Computed values

| Crystal | Space group | System | Theory | Result |
|---|---|---|---|---|
| monoclinic NiPtAs₄ | P2₁/c, monoclinic | - | PBEsol | density of states within about 0.4 eV of the Fermi energy 0.201 states/eV per atom |
| Cu2WS4 | P-42m | - | r²SCAN+D3(BJ) | enthalpy of formation -0.6 eV per atom |
| rhombohedral ordered Si₀.₅Ge₀.₂₅Sn₀.₂₅(11-20) surface | R3m, rhombohedral | H-capped slab of thickness 6.2 Å | PBEsol | computed band gap 1.3 eV |
| tetragonal Ge₅C | I-4m2, tetragonal | Ga substitutional on C, 1/5 substitution | r2SCAN | ΔE_sub -3.0 eV |